We ran r2SCAN+rVV10 on DyAl2PBr6 in Cm and found that its crystallographic density Dx is 4.30 g/cm^3 and its signed distance to the hull of all other phases (positive above) is 44 meV per atom.
When La4CoFeTi2Ge2N6 in P-4m2 is calculated with DFT (PBEsol), the crystallographic density Dx is 6.80 g/cm^3, the signed distance to the hull of all other phases (positive above) is -34 meV per atom and the DOS at EF is 0.22 per eV per atom.
When Cu3NiO6 (copper nickel oxide) in P21/c is calculated with r2SCAN+U, the crystallographic density Dx is 5.84 g/cm^3 and the signed distance to the hull of all other phases (positive above) is 93 meV per atom.
When V2AlAs3 in I4/mmm is calculated with r2SCAN+rVV10, the crystallographic density Dx is 5.68 g/cm^3, the signed distance to the hull of all other phases (positive above) is 264 meV per atom, the energy of cohesion is 4.18 eV atom⁻¹ and the DOS at EF is 0.23 per eV per atom.
When VCrCo2Si2 (vanadium chromium cobalt silicide) in P-62m is calculated with DFT (r2SCAN), the crystallographic density Dx is 6.37 g/cm^3, the signed distance to the hull of all other phases (positive above) is 51 meV per atom, the energy of cohesion is 4.90 eV atom⁻¹ and the DOS at EF is 0.47 per eV per atom.
When IrSe2 (iridium selenide) in P-3m1 (no spin) is calculated with r2SCAN+rVV10, the crystallographic density Dx is 9.02 g/cm^3 and the energy of cohesion is 4.62 eV atom⁻¹.
We ran r2SCAN+rVV10 on Se2Br in Pnma and found that its crystallographic density Dx is 4.89 g/cm^3, its signed distance to the hull of all other phases (positive above) is 17 meV per atom and its energy of cohesion is 2.34 eV atom⁻¹.
We ran DFT (r2SCAN) on La2MnCd2P4 (lanthanum manganese cadmium phosphide) in P63/mmc and found that its crystallographic density Dx is 5.14 g/cm^3, its signed distance to the hull of all other phases (positive above) is 39 meV per atom and its energy of cohesion is 3.93 eV atom⁻¹.